rearranged form of amorphous SiO2 with free OH, then modified (added HF: 5.5 per nm²), recoil ejection of OSiF2(OH) from the surface, kick along the outward normal to the group OSiF2(OH) as a whole, which has 1 O-Si bond to the surface and whose O lies 2.54 Å below the highest atom, 1.45 nm² cell at 0 K, one trajectory after a recoil of 14.4 eV | r2SCAN molecular dynamics (remark: a learned potential made the glass) | magnetic moment summed over the atomic spheres of the OSiF2(OH) at 134.36 fs 0.65 μB | magnetic moment summed over the atomic spheres of the OSiF2(OH) at 166.43 fs 0.15 μB | magnetic moment summed over the atomic spheres of the OSiF2(OH) at 203.07 fs 0.58 μB